Simulation summary

formula; space group; system; method; remark; substitution energy E_sub [eV]
chalcopyrite magnesium silicon arsenide; #122; Y on the Mg site (YMg), 1/16 substitution; r2SCAN+D3(BJ); doubtful: it includes the strain energy of another functional's geometry; 0.47
La8Ge5Bi; I-4; Ga substituting for Ge (site 1 of 2), 1 in 10; LDA; doubtful: it includes the strain energy of another functional's geometry; 0.90
SnGa4Sb2Se; #121; As on the Sb site (AsSb), 1/10 substitution; r2SCAN+D3(BJ)+SOC; doubtful: it includes the strain energy of another functional's geometry; -0.41
SnPb4S2Se3; #160; P on the Se site (PSe) (site 3 of 3), 1/12 substitution; r2SCAN+SOC; doubtful: it includes the strain energy of another functional's geometry; 1.49
Ga3Al3PSb5; Pmm2; As substituting for Sb (site 4 of 5), 1 in 10; MACE-MPA-0 (machine-learned potential); -; -0.41
K4Cu2SbBi; Amm2; Se substituting for Sb, 1 in 4; PBEsol+D3(BJ); doubtful: it includes the strain energy of another functional's geometry; -0.83
Bi2Sb2SeTe5; #12; Pb on the Bi site (PbBi), 1/6 substitution; MACE-MPA-0+D3(BJ) (machine-learned potential); -; -0.07
B2 RuAl; Pm-3m; Lu substituting for Ru, 1 in 16; OFR2; -; 0.94
BiPtYb; #216; Al on the Pt site (AlPt), 1/16 substitution; PET-OMat-S (machine-learned potential); -; 3.25
tungsten (W); -; substitutional La atom (LaW), 1/32 substitution; r2SCAN; -; 4.58
Al6IrSi2; #157; Pt on the Ir site (PtIr), 1/6 substitution; PET-OMAD-S (machine-learned potential); -; -0.15
MgScPt4Si2; Amm2; Au substituting for Pt (site 2 of 2), 1 in 12; r2SCAN+SOC; doubtful: it includes the strain energy of another functional's geometry; 0.90
VMo3S3Te5; #1; Ta on the Mo site (Ta(Mo)) (site 1 of 3), 1/6 substitution; rVV10; doubtful: it relaxed to a cell whose proportions differ from the given one's by over 8%; -0.68
Ti2Pt2NiCuAl2; P-4m2; Ga substituting for Ni, 1 in 4; PBEsol; -; 0.57
Zn4HgCd3S8; #6; Au on the Zn site (AuZn) (site 1 of 4), 1/8 substitution; vdW-DF-cx; doubtful: it includes the strain energy of another functional's geometry; 2.73
beta-CuCNS; #160; Al on the Cu site (AlCu), 1/8 substitution; AM05; doubtful: it includes the strain energy of another functional's geometry; 1.37
Na2SrO2; P-3m1; La substituting for Sr, 1 in 6; PBEsol; -; -0.03
Sr2Ni3AuSb4; C222; As substituting for Sb (site 1 of 3), 1 in 12; HSE06; -; -0.11
potassium nitride (K3N); #193; O on the N site (ON), 1/6 substitution; MACE-MPA-0 (machine-learned potential); -; -4.89
skutterudite Ru4LaAs12; -; Pt on the Ru site (PtRu), 1/8 substitution; SevenNet-l3i5 (machine-learned potential); -; -0.27
CaScZn4; F-43m; Lu substituting for Sc, 1 in 4; PET-OMat-S (machine-learned potential); -; -0.04
Ti2NbMo3; C2; Hf substituting for Mo (next to 6 Mo, 4 Nb and 4 Ti), 1 in 12; r2SCAN; -; 0.70
Ga9Ni2Sr; #191; Pb on the Ga site (PbGa) (2-fold site), 1/18 substitution; r2SCAN+SOC; doubtful: it includes the strain energy of another functional's geometry; 1.70
iridium (Ir); -; substitutional Ag atom (AgIr), 1/27 substitution; PBEsol; -; 1.71
GaHf2C; #160; Ge on the Ga site (GeGa), 1/7 substitution; r2SCAN+SOC; doubtful: it includes the strain energy of another functional's geometry; -0.26
Mo2WTaSe8; #8; Bi on the Mo site (BiMo) (site 1 of 2), 1/4 substitution; HSE06+D3(BJ); doubtful: the cells may differ in a second way, such as a distortion that only some of them made, so their differences needn't come from the stated change; 5.34
cobalt distannide (CoSn2); #140; Zr on the Co site (ZrCo), 1/8 substitution; AM05; doubtful: it includes the strain energy of another functional's geometry; 0.17
SnGe5Te6; #8; In on the Ge site (InGe) (site 4 of 5), 1/15 substitution; r2SCAN+rVV10; doubtful: it includes the strain energy of another functional's geometry; -0.41
InZn4Pt3Sr2; #21; Ni on the Zn site (NiZn) (site 1 of 3), 1/12 substitution; LDA; doubtful: it includes the strain energy of another functional's geometry; 0.96
MoTa3S6Se2; #44; Nb on the Ta site (NbTa) (next to 4 S and 2 Se), 1/6 substitution; optB88-vdW; doubtful: it includes the strain energy of another functional's geometry; -0.12
LiNbO3-type ZnGeO3; R3c; Co substituting for Zn, 1 in 8; r2SCAN; -; 1.03
FeSi-type AlPd; -; Ag on the Pd site (AgPd), 1/16 substitution; HSE06; doubtful; 1.66